{"compound": "H2 on the bare molybdenum (110) surface", "system": "0.89 intact molecules per nm²", "method": "r2SCAN+rVV10", "remark": "at best metastable, as a reacted form is lower in r2SCAN+rVV10", "net QTAIM charge of the adsorbate [e]": -0.17, "adsorbate-induced work function change [eV]": -0.13}
{"compound": "SiCl2 on the Ni/Si-terminated (111) surface of NiSi at an initial Cl coverage of 3.5 atoms nm⁻²", "system": "1.16 nm² surface supercell", "method": "rev-vdW-DF2", "net atoms-in-molecules (AIM) charge of the adsorbate [e]": -0.09, "change in work function due to adsorption [eV]": 0.11, "harmonic ν_max of the adsorbate [cm-1]": 476}
{"compound": "HfCp2Me2 adsorbed on Ru(0001), with a full layer of H in fcc hollows", "system": "0.99 intact molecules per nm²", "method": "r2SCAN+rVV10", "net QTAIM charge of the adsorbate [e]": -0.02, "adsorbate-induced work function change [eV]": -0.03}
{"compound": "NO adsorbed on Ir(111)-(2×2)-O with 0.25 ML O in fcc hollows", "system": "0.98 intact molecules per nm²", "method": "r2SCAN+rVV10", "net QTAIM charge of the adsorbate [e]": -0.16, "adsorbate-induced work function change [eV]": -0.26, "adsorbate magnetic moment, Hirshfeld spin analysis, magnitude [μB]": 0.00}
{"compound": "iPr-amd adsorbed on Co/Si-terminated CoSi2(110)", "system": "iPr-amd: N,N'-diisopropylacetamidinate", "method": "rev-vdW-DF2", "net atoms-in-molecules (AIM) charge of the adsorbate [e]": -0.66, "work function change upon adsorption at one adsorbate per 1.62 nm² [eV]": -0.94, "harmonic ν_max of the adsorbate [cm-1]": 3123}
{"compound": "NH adsorbed on the Pt(111) surface", "method": "rev-vdW-DF2", "net atoms-in-molecules (AIM) charge of the adsorbate [e]": -0.41, "work function change upon adsorption at one adsorbate per 1.29 nm² [eV]": -0.33, "harmonic ν_max of the adsorbate [cm-1]": 3350}
{"compound": "NiCp2 adsorbed on amorphous SiO2 with 4.1 OH per nm²", "system": "0.69 intact molecules per nm²", "method": "r2SCAN+rVV10", "remark": "one small patch, and a learned potential made the glass; the surface is metastable, as it has a lower form", "net QTAIM charge of the adsorbate [e]": 0.06, "vacuum-level change caused by the adsorbate [eV]": -0.08, "adsorbate magnetic moment, Hirshfeld spin analysis, magnitude [μB]": 1.96}
{"compound": "NF3 adsorbed on amorphous Si3N4 with 4.3 NH2 and 4.3 NH per nm²", "system": "coverage 0.86 per nm², intact", "method": "r2SCAN+rVV10", "remark": "one small patch, and a learned potential made the glass; the surface is metastable, as it has a lower form; at best metastable, as a reacted form is lower in r2SCAN+rVV10", "net QTAIM charge of the adsorbate [e]": -0.04, "vacuum-level change caused by the adsorbate [eV]": 0.10}
{"compound": "SiH3(NEt2) adsorbed on bare monoclinic HfO2(-111)", "system": "0.76 intact molecules per nm²", "method": "r2SCAN+rVV10", "net QTAIM charge of the adsorbate [e]": 0.19, "vacuum-level change caused by the adsorbate [eV]": -0.33}
{"compound": "SiH2OC(CH3)(CHC(CH3)(O)) adsorbed on Sc/Si-terminated ScSi(010) (axes c < a < b)", "method": "rev-vdW-DF2", "remark": "the program warned about an electronic state", "net atoms-in-molecules (AIM) charge of the adsorbate [e]": -1.96, "work function change upon adsorption at one adsorbate per 1.16 nm² [eV]": 0.53, "harmonic ν_max of the adsorbate [cm-1]": 3056}
{"compound": "atomic O adsorbed on fluorinated bixbyite In2O3(111), with 3.4 bridging F per nm²", "system": "surface coverage 0.56 /nm²", "method": "r2SCAN+rVV10", "remark": "a bond of the surface opens", "net QTAIM charge of the adsorbate [e]": -0.68, "vacuum-level change caused by the adsorbate [eV]": 0.12, "adsorbate magnetic moment, Hirshfeld spin analysis, magnitude [μB]": 0.00}
{"compound": "atomic F adsorbed on bare Si0.5Ge0.5(100), with buckled dimers (p(2×2))", "system": "surface coverage 0.82 /nm²", "method": "r2SCAN+rVV10", "remark": "one random arrangement of the alloy", "net QTAIM charge of the adsorbate [e]": -0.88, "vacuum-level change caused by the adsorbate [eV]": 0.13, "adsorbate magnetic moment, Hirshfeld spin analysis, magnitude [μB]": 0.00}
{"compound": "HI on the (111) surface of rhodium precovered with 6.0 iodine atoms per nm²", "system": "1.01 nm² surface supercell", "method": "rev-vdW-DF2", "net atoms-in-molecules (AIM) charge of the adsorbate [e]": 0.10, "change in work function due to adsorption [eV]": -0.18, "harmonic ν_max of the adsorbate [cm-1]": 1458}
{"compound": "Mo2N(001) slab (β phase, Mo/N termination) with NH adsorbed", "method": "rev-vdW-DF2", "net atoms-in-molecules (AIM) charge of the adsorbate [e]": -0.95, "work function change upon adsorption at one adsorbate per 1.08 nm² [eV]": -0.17, "harmonic ν_max of the adsorbate [cm-1]": 3289}
{"compound": "MeOH adsorbed on TiN(111), with a full layer of NH in the places of the next N", "system": "1.08 intact molecules per nm²", "method": "r2SCAN+rVV10", "remark": "an idealized termination", "net QTAIM charge of the adsorbate [e]": -0.03, "adsorbate-induced work function change [eV]": 0.41}
{"compound": "Sn(NMe2)4 adsorbed on hydroxylated anatase TiO2(001), with 4.7 terminal OH per nm²", "system": "0.78 intact molecules per nm²", "method": "r2SCAN+rVV10", "remark": "the real surface's reconstruction is left out", "net QTAIM charge of the adsorbate [e]": 0.26, "vacuum-level change caused by the adsorbate [eV]": -0.84}
{"compound": "AlMe3 adsorbed on bare Ge(100), with buckled dimers (p(2×2))", "system": "0.78 intact molecules per nm²", "method": "r2SCAN+rVV10", "remark": "at best metastable, as a reacted form is lower in r2SCAN+rVV10", "net QTAIM charge of the adsorbate [e]": 0.28, "vacuum-level change caused by the adsorbate [eV]": -0.38}
{"compound": "Ta(CH3C(CH2)(CH3)N)(N(CH3)2)3 adsorbed on N-terminated ε-TaN(10-11)", "method": "rev-vdW-DF2", "net atoms-in-molecules (AIM) charge of the adsorbate [e]": -0.59, "work function change upon adsorption at one adsorbate per 1.96 nm² [eV]": -0.76, "harmonic ν_max of the adsorbate [cm-1]": 3052}
{"compound": "trifluoroacetylacetone (enol) adsorbed on bare Si(100), with buckled dimers (p(2×2))", "system": "0.85 intact molecules per nm²", "method": "r2SCAN+rVV10", "net QTAIM charge of the adsorbate [e]": -1.56, "vacuum-level change caused by the adsorbate [eV]": -0.44}
{"compound": "SiHCH3 adsorbed on the Ni(111) surface", "method": "rev-vdW-DF2", "net atoms-in-molecules (AIM) charge of the adsorbate [e]": 0.50, "work function change upon adsorption at one adsorbate per 0.85 nm² [eV]": -0.79, "harmonic ν_max of the adsorbate [cm-1]": 3036}
{"compound": "CH3CH2CHC(ads) on NbSi2(10-12) with Si termination", "method": "rev-vdW-DF2", "net atoms-in-molecules (AIM) charge of the adsorbate [e]": -1.39, "work function change upon adsorption at one adsorbate per 1.53 nm² [eV]": -0.33, "harmonic ν_max of the adsorbate [cm-1]": 3012}
{"compound": "aniline adsorbed on bare GaN(10-10)", "system": "1.01 intact molecules per nm²", "method": "r2SCAN+rVV10", "net QTAIM charge of the adsorbate [e]": 0.12, "vacuum-level change caused by the adsorbate [eV]": -1.17}
{"compound": "Al/Ni-terminated NiAl(110) with adsorbed AlClI3", "method": "rev-vdW-DF2", "remark": "an adsorbate has partly split", "net atoms-in-molecules (AIM) charge of the adsorbate [e]": -0.45, "work function change upon adsorption at one adsorbate per 0.94 nm² [eV]": 0.05, "harmonic ν_max of the adsorbate [cm-1]": 476}
{"compound": "InMe3 adsorbed on amorphous Al2O3 with 7.2 F per nm²", "system": "0.90 intact molecules per nm²", "method": "r2SCAN+rVV10", "remark": "one small patch, and a learned potential made the glass; the surface is metastable, as it has a lower form; at best metastable, as a reacted form is lower in r2SCAN+rVV10; a bond of the surface opens", "net QTAIM charge of the adsorbate [e]": 0.07, "vacuum-level change caused by the adsorbate [eV]": -1.46}